First-principles data

According to r2SCAN+rVV10, a surface Zr atom (bonded to 6 O, and to S of the adsorbate; 1.1 Å below the adsorbate-free surface's top heavy atom) beside reacted EtSH (split into C2H5S (on Zr) and H (on O)) on bare m-ZrO$_2$(001) surface (0.93 nm⁻² coverage) (remark: the surface is metastable, as it has a lower form; other products may be lower) has a shortest Zr-O bond distance of 2.04 Å, a max. Zr-O bond distance of 2.44 Å and a distance from surface Zr to the bonded S atom of the adsorbate of 2.71 Å.